DFT results

| formula | space group | case | functional | remark | result |
|---|---|---|---|---|---|
| bare Ru(0001) vs. methylated a-SiO₂ as a SiOCH model (2.8 nm⁻² Si-CH₃, 1.4 nm⁻² OH) | - | initial uptake of dicarbonyl(cyclopentadienyl)(ethyl)ruthenium after the inhibitor aniline (100 Pa; a full layer wherever it stays), precursor partial pressure 10 Pa | transition-state theory on optB88-vdW//r2SCAN+rVV10 (no better than guessing on published processes) | r2SCAN+rVV10 missed its lab check on sticking probabilities; first steps on ideal surfaces, not a film's selectivity; one patch of a glass that a learned potential made; the slab may have a lower form; this approach missed its lab check on selectivity; uptake on Ru(0001) may be too high; uptake on SiOCH is rough | log10 of the uptake rate ratio of Ru(0001) to SiOCH at 150 °C 11.5; log10 of the uptake rate ratio of Ru(0001) to SiOCH at 250 °C 9.4; log10 of the uptake rate ratio of Ru(0001) to SiOCH at 350 °C 8.1 |
| Ta (tantalum metal) | Im3̄m | F trapped at a vacancy, F at a site neighboring 5 Ta | r²SCAN | not checked against measurements | interstitial F–vacancy binding energy without zero-point correction (positive = attractive) 1.87 eV; E_bind(F_i–vacancy) incl. ZPE (attraction positive) 1.88 eV |
| stack of HfO2/SiO2 on Si0.75Ge0.25(001) strained to Si | - | interface 4, the lower (001) face of Si0.75Ge0.25 against SiO2 | HSE06 | one small model of the interface; the alloy is an ordered stand-in; this method missed its lab check | VBO (VBM of Si₀.₇₅Ge₀.₂₅ minus VBM of amorphous SiO₂) 4.07 eV; CB offset for electrons in Si₀.₇₅Ge₀.₂₅ at the barrier of amorphous SiO₂, E_C(a-SiO₂) − E_C(Si₀.₇₅Ge₀.₂₅) 2.48 eV |
| aniline adsorbed on aminated monoclinic HfO2(001), with 3.8 bridging NH2 and 3.8 bridging OH per nm² | - | coverage 0.95 per nm², intact | HSE06-D3//r2SCAN+rVV10 | not checked against measurements; the surface is metastable, as it has a lower form | E_ads (negative for stable adsorption) -1.10 eV |